With r2SCAN+rVV10 with HSE06 band edges, we obtain for Al4C3 (0001) covered by InVO4 (010) a valence offset (film less substrate) of -3.54 eV and a conduction offset (film less substrate) of -1.03 eV.
Calculations on the interface between a-Si0.9Zr0.1O2 and 4H-SiC with r2SCAN (remark: a learned potential made the glass) yield an insulator density of 2.468 g/cm³ and an insulator's optical permittivity of 2.275.
With r2SCAN+rVV10, we obtain for a BaSiN2 (010)/SrO (100) junction a work of separation of 0.57 J/m², a shortest distance across of 2.77 Å and an interface dipole of -0.81 eV.
With r2SCAN+rVV10 with HSE06 band edges, we obtain for Pnma Ba3GeO(010) on Cmc21 Ge2ON2(110) a valence offset (film less substrate) of 2.80 eV and a conduction offset (film less substrate) of -1.07 eV.
With a dielectric-dependent hybrid with spin–orbit coupling, we obtain for the interface of β-Ga0.5Al1.5O3 with β-Ga1.75Al0.25O3 on β-Ga1.75Al0.25O3(010) (remark: this method failed a lab check: barrier for holes) a hole barrier from the first layer into the second of -0.178 eV.
Calculations on a RhTe (10-10)/Ni3Ge (110) junction with r2SCAN+rVV10 yield a work of separation of 2.27 J/m², a shortest distance across of 2.37 Å and a contact potential of 0.41 eV.
With r2SCAN+rVV10 with HSE06 band edges, we obtain for La2Zr2O7 (110) covered by TiNb3O6 (10-11) a valence offset (film less substrate) of 2.66 eV and a conduction offset (film less substrate) of -1.54 eV.
With a dielectric-dependent hybrid with spin–orbit coupling, we obtain for the interface of AgTaO3 with La0.5Y0.5Al0.25In0.75O3 on GdScO3(001) a hole barrier from the first layer into the second of 0.549 eV, a computed first layer's gap of 3.280 eV and a computed second layer's gap of 5.321 eV.
With HSE06 with spin–orbit coupling, we obtain for the interface of GaAs with In0.625Al0.375As0.1875P0.8125 on GaAs(001) an electron barrier from the first layer into the second of 0.285 eV, a hole barrier from the first layer into the second of 0.452 eV, a computed first layer's gap of 1.304 eV and a computed second layer's gap of 2.042 eV.
Calculations on Bi2O3 (010) covered by GeS (100) with r2SCAN+rVV10 with HSE06 band edges yield a valence offset (film less substrate) of 1.95 eV.
Calculations on Fm-3m LaS(100) on P63mc CdSe(10-10) with r2SCAN+rVV10 (remark: this method failed a lab check: work of separation) yield a work of separation of 0.86 J/m².
With r2SCAN+rVV10 with HSE06 band edges, we obtain for ScAlN2 (100) [wurtzite (11-20)] covered by TiO2 (101) [I41/amd] a valence offset (film less substrate) of -2.68 eV and a conduction offset (film less substrate) of -3.30 eV.
With r2SCAN+rVV10, we obtain for a tetragonal ZrO2 (001)/α-W (100) junction (remark: an idealized interface; this method failed its lab check) an inverse interface capacitance with frozen ions of -1.8 m²/F and an added equivalent oxide thickness with frozen ions of -0.6 Å.
With HSE06 with spin–orbit coupling, we obtain for the interface of Ga0.6875Al0.3125N with Ga0.125Al0.875N on GaN(0001) (remark: this method failed a lab check: barrier for holes) a hole barrier from the first layer into the second of 0.239 eV.
With r2SCAN+rVV10 with HSE06 band edges, we obtain for NbGe2 (10-10) on an AlInP2 (100) [zincblende (110)] substrate (remark: this method failed a lab check: a barrier's change between two metals on one substrate) an electron barrier of 0.97 eV and a hole barrier of 1.22 eV.
With r2SCAN, we obtain for crystalline MoTa in contact with a-HfSiO4, with 2 O/nm² at the interface (remark: a learned potential made the glass) a work function of the parted electrode of 4.719 eV and a unrelaxed work of separation of 1.732 J/m².
With r2SCAN+rVV10, we obtain for PtSi (111) with an Ag (001) overlayer a work of separation of 2.11 J/m², a work of adhesion (at most twice the metal's surface energy) of 2.11 J/m², a contact angle of 51 degrees and a spacing of 1.82 Å.
With r2SCAN+rVV10, we obtain for a SrCuAs (0001)/Ag3PS4 (010) junction a work of separation of 0.91 J/m², a shortest distance across of 2.80 Å and an interface dipole of -2.63 eV.
With r2SCAN+rVV10, we obtain for Pnma YAlO3(110) on R-3c NaNO3(0001) a work of separation of 1.00 J/m², a shortest distance across of 1.99 Å and an interface dipole of 0.16 eV.
With r2SCAN+rVV10, we obtain for P63/mmc Re(0001) on P4/nmm Ba2OTe(001) a shortest distance across of 2.91 Å and an interface dipole of 2.91 eV.
Calculations on a Sb2Se3 (100)/Ge3N4 (10-10) junction with r2SCAN+rVV10 yield a work of separation of 1.02 J/m², a shortest distance across of 2.05 Å and an interface dipole of -0.66 eV.
Calculations on Na3OCl (110) covered by AlGaAs2 (112) [zincblende (110)] with r2SCAN+rVV10 with HSE06 band edges yield a valence offset (film less substrate) of -0.45 eV and a conduction offset (film less substrate) of -2.36 eV.
With r2SCAN+rVV10, we obtain for a PtAl (110)/TlF3 (101) junction (remark: this method failed a lab check: work of separation) a work of separation of 3.29 J/m².
Calculations on selenium replacing germanium or silicon at the interface of Ti5Si3(0001) on Si0.5Ge0.5(111) (sheet concentration of 1.88×10¹⁴ atoms/cm²) with HSE06 (remark: another sort of site lies lower; the contact is strongly strained; a lone dopant may differ; an idealized interface; the same calculation in r2SCAN failed its lab check) yield an energy relative to the main interface site (in place of Ge, in the interior of Si0.5Ge0.5) of 2.52 eV, an energy relative to the main interface site (in place of Ge, in the third atomic layer of Si0.5Ge0.5) of 1.19 eV, an energy relative to the main interface site (in place of Si, in the second atomic layer of Ti5Si3) of 0.00 eV and an energy relative to the main interface site (in place of Si, in the interior of Ti5Si3) of 0.71 eV.